Crystal	Symmetry	System	Theory	Remark	Result
Ba2O6SnW	R-3	(3-1-21)-oriented surface	DFT-r2SCAN	perhaps lowered by a distortion	γ_surf 0.2 J m⁻²
Co2CrRh3S8	R-3m	-	r²SCAN+rVV10	-	modulus of rigidity (G) 50 GPa; elastic modulus 129 GPa
AsBi4Mg5Se15Y15	P4/mmm	-	r²SCAN+rVV10	-	bulk resistivity times mean free path, ρ_0λ 22.5 10⁻¹⁶ Ω m²; (ρλ)_min (best transport axis) 18.0 10⁻¹⁶ Ω m²; ρλ figure of merit along the least favorable axis 44.6 10⁻¹⁶ Ω m²; signed spin polarisation of the current (majority +, minority −) 0.00 %
HfO6Ti5	P-62m	-	DFT-r2SCAN	-	bulk modulus B_0 226 GPa
MgN2Ta	R-3m	-	DFT-r2SCAN	-	transparency bandwidth above the lowest plasmon energy 0.45 eV; spectral width of the hyperbolic region 1.03 eV; CIELAB chroma C*_ab 46; color coordinate L* 58; red–green coordinate a* 45; CIELAB b* 11
CNScTi	P4/mmm	-	DFT-r2SCAN	-	formation energy from the elements -1.5 eV/atom
HgCdZn	P3m1	-	r²SCAN+rVV10	-	formation energy from the elements 0.1 eV/atom
CS2ScY2	P63/mmc	-	DFT-PBEsol	-	modulus of rigidity (G) 72 GPa; elastic modulus 177 GPa
AlIrTa	Cmcm	(113)-oriented surface	DFT-r2SCAN	-	γ_surf 2.3 J m⁻²
ScZr2	P6/mmm	spin-orbit: if heavy	anisotropic Eliashberg theory in r²SCAN	-	anisotropic Migdal–Eliashberg critical temperature T_c (r²SCAN, SOC-corrected where applicable) 9.2 K
Ba2O6VW	Fm-3m	-	r²SCAN+U	-	bulk modulus B_0 141 GPa
AgLaO6Ti2	R32	-	G₀W₀@r²SCAN	-	calculated direct–fundamental quasiparticle gap difference (G₀W₀, electron–hole interaction neglected) 0.15 eV
BrCu4Ge2HI4	P-3m1	-	HSE06+D3	-	calculated direct gap E_g^dir 1.34 eV; calculated SOC-corrected band gap 1.21 eV; calculated density 5.59 g/cc; energy relative to the most stable decomposition products 47 meV atom⁻¹
InLiNiZr	F-43m	temperature: 300	Boltzmann equation in r²SCAN	-	r2SCAN BTE lattice thermal conductivity at room temperature, averaged over x, y and z 14.19 W/m·K; smallest eigenvalue of the κ_L tensor at room temperature (r2SCAN-BTE) 14.19 W/m·K; ratio of maximum to minimum directional lattice thermal conductivity at room temperature from the Boltzmann transport equation with the r2SCAN functional 1.00; average relative linewidth ⟨Γ/ω⟩ at room temperature from the r2SCAN phonon Boltzmann equation 0.30 %; fractional contribution of intermode tunnelling to κ_ph at room temperature from the phonon Boltzmann equation in r2SCAN 1.04 %
Cs2ZnPb	P42/m	-	DFT-HSE06	-	volume 48 A^3/atom
LuCu2O4	C2/c	-	r²SCAN+U	-	calculated density 8.24 g/cc; energy relative to the most stable decomposition products -34 meV atom⁻¹
Bi2SnTe4	R-3m	-	DFT-HSE06	without spin-orbit coupling	calculated bandgap 0.8 eV
ordered Ge0.5Si0.5Se2	I-4	temperature: 300	r²SCAN+rVV10	-	κ_ph ∥ c (300 K, BTE, r2SCAN) 5.83 W/m·K
MnSnSr	P4/nmm	(001)-oriented surface	DFT-r2SCAN	-	ionization potential (IP) 2.2 eV
magnesium thioaluminate	Imma	-	DFT-PBEsol	-	formation energy from the elements -1.2 eV/atom
strontium subnitride	Fd-3m	-	optB86b-vdW	-	formation energy from the elements -0.7 eV/atom
Cu3O11Ta3Ti	Cc	-	DFT-r2SCAN	-	calculated bandgap 1.4 eV
CoGe	P-62m	spin-orbit: if heavy	DFT-r2SCAN	-	electrical resistivity due to phonon scattering at room temperature in the direction of highest conductivity (r²SCAN plus any spin-orbit coupling correction) 2.33 uOhm cm; maximum-to-minimum directional resistivity ratio from r2SCAN with any spin-orbit coupling correction 23.16; electrical resistivity due to phonon scattering at 77 K in the Ziman approximation, using r2SCAN with any correction for spin-orbit interaction 0.90 uOhm cm; d ln ρ_e-ph/dT at room temperature (r2SCAN, SOC-corrected where applicable) 0.371 % per K; Drude momentum relaxation time of electrons at room temperature in r2SCAN, with any spin-orbit coupling correction included 30.2 fs; r²SCAN intraband plasma frequency with spin-orbit coupling correction, if any 5.01 eV
PbP	I4mm	-	DFT-r2SCAN	-	volume 25 A^3/atom